Relaxed structures from a DFT study of interstitial H in amorphous In-Zn oxide (In:Zn = 1:5)

They can include metastable forms and reference structures, such as a clean host or a free molecule. Learned potentials proposed many of the starting structures, and made any amorphous part.

A periodic cell (In12O78Zn60), relaxed in r2SCAN:
150
Lattice="12.2385 0 0 0 12.2385 0 0 0 12.2385" pbc="T T T"
Zn 7.624 3.342 0.012
Zn 6.153 6.465 0.044
O 9.34 10.08 0.044
O 11.353 3.08 0.114
O 2.093 1.681 0.246
Zn 10.221 4.836 0.295
O 11.975 8.704 0.345
Zn 0.825 6.634 0.412
Zn 1.118 0.068 0.657
Zn 6.322 0.199 0.676
Zn 0.932 3.182 0.669
O 1.894 4.917 0.665
Zn 4.119 2.04 0.839
In 10.102 1.566 0.904
O 6.478 2.092 0.888
O 11.41 12.087 1.087
O 8.99 3.694 1.386
O 4.493 0.169 1.524
O 11.422 5.969 1.517
Zn 3.684 10.614 1.576
Zn 1 9.312 1.702
O 6.844 10.706 1.696
Zn 10.87 7.877 1.811
O 1.908 7.562 1.901
O 8.947 8.11 1.94
Zn 8.729 10.116 1.875
In 4.019 7.234 1.976
O 6.033 6.278 2.053
O 1.836 11.018 2.133
O 4.253 3.208 2.404
Zn 2.686 4.292 2.428
Zn 7.388 2.074 2.572
Zn 5.634 4.452 2.608
O 0.974 3.354 2.674
O 9.127 1.21 2.771
O 4.372 9.112 2.814
Zn 11.842 4.7 2.933
Zn 7.614 7.113 2.905
Zn 11.116 11.269 2.851
O 11.699 9.344 2.986
Zn 8.92 4.463 3.065
Zn 4.443 0.647 3.415
O 3.485 5.798 3.543
In 6.136 10.244 3.603
Zn 1.664 6.764 3.681
O 9.329 10.688 3.661
O 7.073 3.773 3.773
O 6.4 0.881 3.866
Zn 0.968 1.941 3.919
O 11.779 0.56 4.03
Zn 1.645 11.596 4.021
O 10.475 3.883 4.115
O 2.727 0.948 4.225
Zn 10.333 2.004 4.161
O 8.721 6.053 4.168
O 7.123 8.507 4.191
Zn 8.268 0.018 4.396
O 0.256 5.764 4.527
O 4.486 11.046 4.62
Zn 0.13 8.95 4.733
Zn 3.52 9.345 4.712
O 1.952 8.236 4.949
Zn 6.218 2.352 5.064
Zn 10.568 5.985 5.098
In 9.091 9.147 5.127
Zn 4.357 5.102 5.252
O 0.617 10.727 5.399
O 10.85 7.95 5.543
O 7.184 11.001 5.524
O 9.52 0.962 5.653
O 1.173 2.625 5.704
O 4.64 3.22 5.681
In 7.774 4.833 5.686
Zn 3.045 2.221 5.762
Zn 0.997 4.552 5.846
Zn 6.253 7.84 5.844
In 11.192 11.967 6.04
O 6.019 5.908 6.137
O 4.351 8.29 6.257
Zn 5.388 11.639 6.253
O 7.464 2.926 6.533
O 2.817 5.245 6.462
Zn 2.616 7.176 6.501
O 9.513 5.443 6.744
O 7.908 8.41 6.768
O 9.918 10.425 6.78
Zn 11.848 7.959 7.246
O 3.155 10.976 7.231
Zn 8.746 1.573 7.324
Zn 1.281 10.826 7.291
O 5.226 0.971 7.358
O 0.112 4.182 7.532
In 7.879 10.52 7.549
O 0.187 0.281 7.646
Zn 0.634 2.238 7.708
Zn 5.881 2.801 7.708
Zn 8.983 7.093 7.756
O 1.261 7.119 7.881
Zn 3.379 0.473 7.981
Zn 3.299 4.162 8.026
Zn 10.42 4.259 7.973
O 2.677 2.256 8.058
In 4.23 9.349 8.091
O 5.827 10.661 8.108
Zn 5.822 6.135 8.223
O 0.213 9.597 8.259
O 8.064 0.146 8.623
O 9.927 2.486 8.569
O 5.137 4.39 8.572
O 10.528 7.74 8.698
Zn 10.497 9.759 8.741
O 7.618 6.447 8.979
In 0.801 5.439 9.104
O 5.21 7.785 9.193
In 5.911 0.213 9.38
O 8.401 9.62 9.414
Zn 1.159 8.471 9.528
O 6.558 2.216 9.605
Zn 12.223 0.063 9.704
Zn 7.087 8.243 9.726
O 2.912 9.231 9.726
O 0.432 1.975 9.83
O 2.439 4.437 9.813
O 11.114 4.966 9.763
Zn 8.498 2.094 9.926
O 3.743 0.304 9.963
O 10.746 11.132 10.105
In 2.495 2.146 10.367
Zn 11.062 3.057 10.352
Zn 5.561 3.688 10.384
Zn 8.313 5.376 10.368
Zn 10.928 6.877 10.406
O 0.68 6.962 10.673
In 8.705 11.347 10.683
Zn 2.934 10.932 10.811
O 9.049 3.715 10.921
Zn 4.044 8.139 10.884
O 1.075 11.339 11.169
O 6.574 11.504 11.186
O 4.072 3.14 11.442
O 8.945 1.002 11.534
O 6.652 4.872 11.451
Zn 3.25 4.975 11.535
O 9.469 6.505 11.587
O 6.852 8.189 11.722
Zn 11.394 10.425 11.874
O 4.144 6.668 12.119
O 4.107 9.814 12.079
Zn 8.799 8.194 12.175
Zn 6.06 9.882 12.216
